{"formula": "Sb4Se3Te3", "sg": "C2/m", "case": "sheet, 2 layers", "xc": "SCAN", "IP [eV]": 5.1}
{"formula": "zirconium(IV) sulfide (ZrS2)", "case": "two-dimensional (2D) nanosheet", "xc": "DFT (PBE)", "IP [eV]": 6.4}
{"formula": "Sr2PdO3", "case": "film, in (001) orientation,, thickness of about 13 Å, with substitution of the outermost Sr by Ca", "xc": "rev-vdW-DF2", "IP [eV]": 3.9}
{"formula": "Sn4C3Ge(11-20)", "sg": "P3m1", "case": "9.4 Å thick", "xc": "DFT (r2SCAN)", "IP [eV]": 4.6}
{"formula": "W3SeS5", "case": "sheet", "xc": "HSEsol", "remark": "doubtful", "IP [eV]": 5.9}
{"formula": "wurtzite ZnSe", "sg": "P63mc", "case": "(11-20) surface, 8.1 Å film", "xc": "DFT (PBE)", "IP [eV]": 5.9, "measured": "ZnSe (F-43m): ionisation energy = 6.82 eV (vacuum-cleaved surface)"}
{"formula": "chalcopyrite copper gallium selenide(110)", "case": "4.0 Å thick", "xc": "DFT (PBE)", "IP [eV]": 5.5}
{"formula": "InB2N3", "sg": "R-3c", "case": "two-dimensional (2D) nanosheet, 1-layer slab", "xc": "rev-vdW-DF2", "IP [eV]": 5.4}
{"formula": "silver bismuth disulfide (AgBiS2)", "sg": "R-3m", "case": "(11-20)-oriented surface, 8.1 Å thick", "xc": "DFT-LDA", "IP [eV]": 4.8}
{"formula": "bismuth trisulfide (Bi2S3)", "sg": "R-3m", "case": "two-dimensional (2D) nanosheet, 2 monolayers", "xc": "HSE06@PBE", "IP [eV]": 6.5}
{"formula": "zinc-blende aluminium phosphide(110)", "case": "15.5 Å thick", "xc": "r2SCAN0", "IP [eV]": 6.8}
{"formula": "Sb2Cl3I3", "sg": "P31m", "case": "sheet, 1 layer", "xc": "PBE+D3(BJ)", "remark": "doubtful", "IP [eV]": 6.9}
{"formula": "Al3P2As(11-20)", "sg": "P3m1", "case": "9.8 Å thick", "xc": "HSE06@PBE", "IP [eV]": 6.0}
{"formula": "HgCdSTe", "sg": "R3m", "case": "(11-20) surface, 6.7 Å film", "xc": "DFT (PBE)", "IP [eV]": 5.4}
{"formula": "Sc2InN3(10-10)", "sg": "P-3m1", "case": "11.2 Å thick", "xc": "DFT (PBEsol)", "IP [eV]": 3.7}
{"formula": "2H-tin(IV) sulfide", "sg": "P-3m1", "case": "two-dimensional (2D) nanosheet, 4 monolayers", "xc": "PBE+D3(BJ)", "IP [eV]": 6.6, "measured": "SnS2 (P-3m1): ionisation energy = 6.44 eV (single crystal, 300 K, slight surface contamination, possible band bending, XPS)"}
{"formula": "rock-salt AgCl", "sg": "Fm-3m", "case": "(001) surface, 11.2 Å film", "xc": "DFT (PBEsol)", "IP [eV]": 5.7, "measured": "AgCl (Fm-3m): ionisation energy = 6 eV (photoemission threshold)"}
{"formula": "β-TaNO", "sg": "P21/c", "case": "(001) surface, 7.7 Å film", "xc": "DFT (PBE)", "IP [eV]": 6.9}
{"formula": "SnGeSeTe", "sg": "Pm", "case": "sheet, 2 layers", "xc": "HSE06@PBE", "remark": "doubtful", "IP [eV]": 4.2}
{"formula": "AgP2", "sg": "P21/c", "case": "(001) surface, 7.2 Å film", "xc": "PBE+D3", "IP [eV]": 5.1}
{"formula": "CdSb4(001)", "sg": "P21/c", "case": "13.6 Å thick", "xc": "RPBE", "IP [eV]": 4.4}
{"formula": "MgSnSTe(11-20)", "sg": "R3m", "case": "18.3 Å thick", "xc": "DFT-LDA", "IP [eV]": 4.4}
{"formula": "dirubidium oxide (Rb2O)", "sg": "R-3m", "case": "(10-11)-oriented surface, 18.2 Å thick", "xc": "DFT (PBE)", "IP [eV]": 1.8}
{"formula": "zirconium germanate (ZrGeO4)", "case": "film, in (001) orientation,, thickness ≈ 10 Å", "xc": "DFT (r2SCAN)", "IP [eV]": 7.9}
{"formula": "indium monosulfide (InS)", "case": "two-dimensional (2D) nanosheet", "xc": "DFT (PBEsol)", "IP [eV]": 6.3}
{"formula": "WS3", "sg": "P4/ncc", "case": "sheet, 2 layers", "xc": "DFT (PBE)", "IP [eV]": 5.8}
{"formula": "LiNbO3-type magnesium metasilicate(11-20)", "case": "7.3 Å thick", "xc": "PBEsol+D3(BJ)", "IP [eV]": 6.6}
{"formula": "InGa4Sb5(11-20)", "sg": "R3m", "case": "8.9 Å thick", "xc": "PBE+D3(BJ)", "IP [eV]": 4.4}
{"formula": "PbGeO2", "sg": "Pc", "case": "two-dimensional (2D) nanosheet, 2 monolayers", "xc": "r2SCAN+rVV10", "IP [eV]": 4.8}
{"formula": "platinum diselenide (PtSe2)", "case": "two-dimensional (2D) nanosheet", "xc": "hybrid DFT (HSE06)", "IP [eV]": 6.2}
{"formula": "In2GaAl2Sb5(100)", "sg": "Imm2", "case": "9.1 Å thick", "xc": "DFT (PBE)", "IP [eV]": 4.7}
{"formula": "CaCuP(11-20)", "sg": "P63/mmc", "case": "6.0 Å thick", "xc": "DFT (PBE)", "IP [eV]": 4.2}